DFT results

- TiS (P6_3/mmc): DFT (PBEsol) mean density of states in a window of roughly ±0.2 eV centred on EF 0.560 states/eV per atom, average vF 2.758 10⁵ m/s
- ordered Cd0.4Hg0.2Mg0.4S (R3m): MACE-MPA-0 (machine-learned potential) frequency of the lowest Γ-point optical mode (negative values denote imaginary frequencies) 24.99 cm-1
- MgSiAsP (I2_12_12_1): r2SCAN meta-GGA electron effective mass 0.35 mₑ
- LiBa2NS (P4/mmm): r2SCAN meta-GGA ρ 4.526 g/cm3, average nearest-neighbor distance 2.575 Å, lattice constant a 5.480 Å, lattice constant c 4.003 Å, ⟨dNN⟩ (Ba site, 2-fold coordination) 2.740 Å
- YLaRbKTe2S2 (P2/m): HISS atomic volume 33.9 A^3/atom
- nine-layer rhombohedral RuBaO3, +1.6% strain applied along the [0001] axis: PET-MAD-S 1.6 (machine-learned potential) frequency of the lowest Γ-point optical mode (negative values denote imaginary frequencies) 50.85 cm-1
- Al3PAsSb (Imm2): r2SCAN meta-GGA formation energy per atom -0.49 eV atom⁻¹
- Cd3S2Se (Immm), pressurized to 1 GPa: WC mean density of states in a window of roughly ±0.2 eV centred on EF 0.187 states/eV per atom
- Zn2AgZr3 (P4mm): MACE-MPA-0 (machine-learned potential) polycrystalline shear modulus in the Voigt-Reuss-Hill approximation 33.80 GPa, VRH Young's modulus 90.11 GPa, C11 119.5 GPa, C12 62.76 GPa, C13 83.11 GPa, C33 115.1 GPa
- Y3Si2N3O4 (I-4m2): r2SCAN meta-GGA atomic volume 10.5 A^3/atom
- Na2CdSiS3Te (Cm): DFT (PBEsol) (remark: without LO-TO splitting) highest phonon wavenumber at q = 0 (without LO–TO splitting) 533 cm-1
- Li2HfI6 (R-3): GW (G₀W₀@PBEsol) calculated band gap 3.63 eV